## LaAl2Si2 [P-3m1, #164], +3% (0001) biaxial strain
PET-MAD-S 1.6 (machine-learned potential) results
strain energy: 14.23 meV/atom
avg. in-plane stress (+ = tension): 3.281 GPa

## InFeNAs [R3m, #160]
r²SCAN results
cell parameter along the c axis: 45.60 angstrom